Q: What does optB88-vdW//rev-vdW-DF2 give for Ru(PF3) adsorbed on Ru(0001) precovered with 5.9 P per nm² (1.02 nm² cell) (remark: the same calculation in rev-vdW-DF2 missed its lab check on clean surfaces; the surface itself rearranges)?
A: The ΔEf [Ru(s), HF(g), PH3(g), H2(g) reference] is -2.79 eV.

Task: estimate the scalar-relativistic r2SCAN result for the B + Bi system (two neutral atoms in free space) (lowest-energy electronic state found).
Answer: energy gap between the two lowest electronic configurations found at 0.2 Å 0.52 eV, energy gap between the two lowest electronic configurations found at 0.25 Å 0.57 eV, energy gap between the two lowest electronic configurations found at 1.6 Å 0.79 eV, energy gap between the two lowest electronic configurations found at 1.8 Å 0.09 eV and energy gap between the two lowest electronic configurations found at 2 Å 0.69 eV

Q: What does transition-state theory on r2SCAN+rVV10 give for the reaction MoOCl3* + H2 → MoHCl3(OH)* (with further changes of bonds) on amorphous HfO2 with 6.7 OH per nm², carrying the product of MoOCl4 → MoOCl3* + Cl* (1.19 nm² cell, gas at 10 Pa) (remark: not checked against measurements; one patch of a glass that a learned potential made; other bonds change too; the precursor's own reaction is doubtful; the reference surface relaxed to a lower form; with estimated vibrations)?
A: The log10 of the pre-exponential factor for the reaction from the adsorbed state in s⁻¹ at 250 °C is 8.7 and the log10[k(250 °C)/s⁻¹] for the adsorbed precursor state reacting is -7.9.

Task: estimate the r2SCAN+rVV10 result for substitutional Nb at the W site in a freestanding 2H-WS2 monolayer under a tensile biaxial strain of 2% (remark: not checked against measurements).
Answer: charge-neutral formation energy with respect to bcc niobium and bcc tungsten -0.99 eV

Task: estimate the r2SCAN+rVV10 result for wurtzite Al0.67Sc0.33N with In on 8.33% of the cation sites (stress-free, one quasi-random Al28Sc16In4N48 cell).
Answer: effective coordination number of nitrogen 3.8 and average length of bonds to N 1.964 Å

Q: What does r²SCAN give for a Zn atom (bonded to 4 O; 3.40 Å from the defect) at interstitial H (charge -1; as H on metal; nearest metals Zn at 1.6 Å, Zn at 1.7 Å, In at 3.3 Å, Zn at 3.4 Å and Zn at 3.4 Å) in low-density amorphous InGaZnO4 (5.24 g/cm³) (remark: not checked against measurements; a learned potential made the glass; usually not the lowest form at this charge; without the cell's charged background, about 0.2 eV higher per unit of positive charge; with the core hole its sign may differ)?
A: The initial-state Zn 1s core-level binding energy shift relative to the Zn average in the defect-free film is -0.55 eV and the initial-state contribution to the Zn 1s binding energy shift, referenced to the same atom with no defect present is -0.31 eV.

Q: What does LAK on r2SCAN geometries give for a Ga atom (bonded to 5 O; to 4 O without the defect; 2.76 Å from the defect) at interstitial H (charge -1; as H on metal; nearest metals Ga at 1.6 Å, Ga at 2.4 Å, Zn at 2.4 Å, Ga at 2.8 Å and Zn at 2.9 Å) in a-InGaZnO (In:Ga:Zn = 1:3:2) (remark: such values missed their lab check; a learned potential made the glass; usually not the lowest form at this charge; includes a lasting rearrangement of the glass)?
A: The ⁷¹Ga quadrupolar coupling constant C_Q is 21.9 MHz.

Task: estimate the r²SCAN result for the Cl_O substitutional defect in an Pt(111)/amorphous HfO2/Pt(111) metal-insulator-metal stack (2.1 Å from the outermost electrode layer at interface 1, site with 2 Hf + 1 Pt nearest neighbours, areal density 9.9×10¹³ cm⁻²) (remark: one site in one model; includes another atom's leaving its site; includes a wider rearrangement of the stack; another form of the defect shifts it differently; only its sign was checked against measurements).
Answer: Δφbn (positive if EWF rises) -0.43 eV

Task: estimate the HSE06 ΔSCF on r2SCAN+rVV10 geometries result for a C atom (in C12H15Ru; bonded to H, 2 C and Ru; one of 7 alike) of reacted (benzene)(1,3-cyclohexadiene)ruthenium (turned into C12H15Ru (with H from the slab, on Si)) on Si0.5Ge0.5(100)(2×1) surface with one hydrogen atom bonded to each end of every dimer (adsorbed at an areal density of 0.82/nm²) (remark: its lab check passed, but had no case like this; one random arrangement of the alloy; other products may be lower).
Answer: C 1s XPS peak position on a binding-energy scale zeroed at the adsorbate-free surface's vacuum level and calibrated with one measured line 289.40 eV

Q: What does HSE06 give for the B-H pair (B_Al–H_i) in 2H-AlN (most stable configuration of each charge state) (remark: not checked against measurements)?
A: The algebraically smallest eigenvalue of Pij, the elastic dipole tensor, in the +1 charge state with EF at the valence-band edge (positive if the crystal expands) is -12.7 eV, the P2 (principal elastic dipole components ordered P1 ≤ P2 ≤ P3, positive = expansive), q = +1, EF = E_VBM is -6.3 eV and the maximum eigenvalue of the elastic dipole tensor Pij for q = +1 and EF = E_VBM (positive = expansive) is 5.7 eV.

Q: What does rev-vdW-DF2 give for the dissociation of adsorbed AlCl2 into adsorbed AlCl and Cl on Co(0001) (remark: this method missed its lab check)?
A: The Ea from the adsorbed reactant is 0.03 eV.

Q: What does r2SCAN+rVV10 on rev-vdW-DF2 geometries give for an ordered monolayer of the thiol C11H22S (R-SH → RS* + ½ H2, R = undec-10-enyl) on clean copper (111) surface (4.55 molecules/nm², 1 per cell) (remark: this kind of calculation missed its lab check; without the metal adatoms that real thiolates bind; such changes were mostly too negative)?
A: The work-function modification Δϕ due to the coating is -0.78 eV.

Q: What does r2SCAN-D4/SMD//B3LYP-D4 give for the attack of an F⁻ ion on GeH(GeH3)2–H (a cluster mimicking germanium) with Ge–H bond cleavage under aqueous conditions (adduct-free direct pathway, 1 M etchant, 2 added explicit waters) (remark: this method missed its lab check)?
A: The complexation free energy at 25 °C (reactant complex minus separated reactants) is 28.8 kJ mol⁻¹, the free energy barrier measured from the isolated reactants at 25 °C for forming Ge–F and breaking Ge–H with H transfer is 147.8 kJ mol⁻¹ and the ΔG of the product complex vs. separated reactants (25 °C) is 39.1 kJ mol⁻¹.

Q: What does transition-state theory with Eckart tunneling on CCSD(T)//ωB97X-D3(BJ) give for the formation of Al(SiH2F)F2 from AlF3 and SiH2 via gas-phase insertion (remark: the same calculation in ωB97M-V missed its lab check on rates; in ωB97M-V at 300 °C it's limited by collisions, so only an upper bound; overstated, as the saddle lies below the reactants; may be far slower at low pressure)?
A: The log10 k_HPL at 100 °C (k in cm³/molecule/s) is -9.3, the log10 k_HPL at 200 °C (k in cm³/molecule/s) is -9.3, the log10 k_HPL at 300 °C (k in cm³/molecule/s) is -9.2 and the log10 k_HPL at 400 °C (k in cm³/molecule/s) is -9.2.

Task: estimate the r2SCAN on PBEsol geometries result for randomly placed Ti vacancies in TiC (Fm-3m) (5.8 per 100 lattice sites, or 12% of the Ti sites) (remark: many defects may have changed form on relaxing; some light atoms bonded to each other).
Answer: approximate Ti share of the projected DOS at the Fermi level 55 % and approximate C share of the projected DOS at the Fermi level 45 %

Task: estimate the PBE0-D3(BJ) on r2SCAN+rVV10 geometries result for the reaction Si-O + H2O → Si-OH + H-O of one molecule with one Si-O bond in amorphous Si4O5N2 (at one 1.67 Å bond picked for a low product, with the attacked Si bonded to 3 O and 1 N, and the leaving O to 2 Si at an angle of 91° to the bond) (remark: a learned potential made the glass; the highest of 3 saddles).
Answer: computed transition-state band gap at Γ 6.16 eV

Task: estimate the B2GP-PLYP-D3(BJ)//ωB97X-D3(BJ) result for the gas-phase dissociative electron attachment e⁻ + Cu(OH)(Me-amd) → Cu(Me-amd) + OH⁻ (Me-amd: N,N'-dimethylacetamidinato) (remark: not checked against measurements).
Answer: thermodynamic threshold (T = 0 K) 0.87 eV

Q: What does r2SCAN-D4//PBE0-D3(BJ) give for the gas-phase reaction AlH2(EtCp) → AlH + EtCpH (EtCpH: 1-ethylcyclopentadiene) (remark: not checked against measurements)?
A: The ΔH_rxn at 298 K is 230.5 kJ mol⁻¹.

Q: What does optB88-vdW//rev-vdW-DF2 give for Cl atom transfer from adsorbed SiH2Cl to the Si-terminated (112) surface of tetragonal WSi2, leaving SiH2* (remark: the same calculation in rev-vdW-DF2 missed its lab check)?
A: The Ea from the adsorbed reactant is 0.57 eV.

Q: What does r2SCAN on HSE06 geometries give for a Cr substitutional on Al (Cr_Al) in alpha-Al2O3 (R-3c) (charge 0, spin 3/2, about C3 symmetry, nucleus: Cr with 6 O at 1.94 to 1.99 Å, part of the defect and with the most spin) (remark: transition-metal guests' couplings missed their lab check; the orbital term is left out, and may be large; in a test radical the isotropic part was over 25% off the all-electron value)?
A: The isotropic ⁵³Cr hyperfine coupling constant is 27.3 MHz and the ⁵³Cr dipolar hyperfine coupling A_dip (A∥ = A_iso + 2A_dip) is -0.22 MHz.

Task: estimate the ωB97M-V/SMD//B3LYP-D4 with 12 explicit outer waters and a learned potential's vibrations result for the aqueous conversion of [Y(HO2)2(OH)(H2O)3] (dodecahedral, singlet, ligand bound by 2 O and 2 OH, protonated at coordinated O ×2) to [Y(HO2)2(OH)(H2O)5] (capped square antiprismatic, singlet, ligand bound by 2 O and 1 OH, protonated at O and coordinated O) (balanced by liquid water; ligand, in any protonation state: peroxide) (remark: not checked against measurements; unsure by about 10 kJ/mol).
Answer: standard-state Gibbs free energy change (25 °C) 37.0 kJ mol⁻¹

Q: What does ωB97M-V//ωB97X-D3(BJ) give for gaseous Cu(acac)2 (name: bis(acetylacetonato)copper)?
A: The Cu 3d weight in the excess-electron MO of the relaxed anion is 76 %, the O 2p weight in the excess-electron MO of the relaxed anion is 17 %, the C 2p weight in the excess-electron MO of the relaxed anion is 4 % and the RMS orbital radius of the additional electron in the relaxed negative ion is 1.4 Å.

Task: estimate the r²SCAN result for O at the coincidence-site-lattice interface Cu(111)/bcc Ta(110) (A = 0.78 nm² per solute, coincidence lattice of 14:10 surface meshes, azimuthal rotation 10.2°, Ta strained by 3.1% and -2.7%) (remark: not checked against measurements; an idealized interface, with no sites tried inside the Ta).
Answer: solute trapping energy at the most stable trap site relative to an interstitial site in bulk Cu, negative if trapped -4.23 eV

Task: estimate the r²SCAN result for Cl at the Σ5 (310)[001] symmetric tilt grain boundary in bcc Mo (substituting for Mo 0.8 Å from the boundary plane, one solute atom per 0.78 nm²) (remark: this method missed its lab check).
Answer: segregation energy from substitutional solution in bulk molybdenum (negative when the solute is bound) -1.80 eV